First-principles data

When a perovskite SrHfO3 supercell of 8 formula units with 1 Sr replaced by La and another 1 by Na (lowest arrangement found, stress-free, space group Pm) is calculated with r²SCAN+rVV10 (remark: not checked against measurements), the O contribution to the valence band maximum is 0.94, the Hf weight at the conduction band minimum (CBM) is 0.78, the Sr weight at the conduction band minimum (CBM) is 0.09, the O weight at the conduction band minimum (CBM) is 0.07 and the La weight at the conduction band minimum (CBM) is 0.05.
We ran r²SCAN+rVV10 on rutile-structured TiO2 with Ti-site co-substitution of 1 Ga and 1 V per 16-f.u. supercell (lowest arrangement found, stress-free, space group Cm) (remark: not checked against measurements) and found that its O contribution to the valence band maximum is 0.98, its V weight at the conduction band minimum (CBM) is 0.64, its Ti weight at the conduction band minimum (CBM) is 0.19 and its O weight at the conduction band minimum (CBM) is 0.15.
When perovskite SrHfO3 with 2 K for Sr and 1 O vacancy in 8 formula units (lowest arrangement found, stress-free, space group Pm) is calculated with r²SCAN+rVV10 (remark: not checked against measurements), the O contribution to the valence band maximum is 0.98, the Hf weight at the conduction band minimum (CBM) is 0.62, the O weight at the conduction band minimum (CBM) is 0.23 and the Sr weight at the conduction band minimum (CBM) is 0.12.
When perovskite-type SrHfO3 in which tin replaces 6 of the hafnium atoms in 8 formula units (one quasi-random cell, stress-free, space group P-1) is calculated with r²SCAN+rVV10 (remark: not checked against measurements), the O contribution to the valence band maximum is 0.95, the O weight at the conduction band minimum (CBM) is 0.43, the Sn weight at the conduction band minimum (CBM) is 0.40, the Hf weight at the conduction band minimum (CBM) is 0.12 and the Sr weight at the conduction band minimum (CBM) is 0.05.